crystal & symmetry & functional & result \\
\hline
Na₂HPO₄ & Pmn2₁ & DFT-r2SCAN & static dielectric constant ε0 4.5 \\
Rb₂Au₄Pb & F-43m & DFT-PBE & mass per unit volume 7.43 g/cm³; E_compound − E_competing phases 52 meV atom⁻¹; energy of cohesion 2.60 eV atom⁻¹; D(EF) 0.19 per eV per atom \\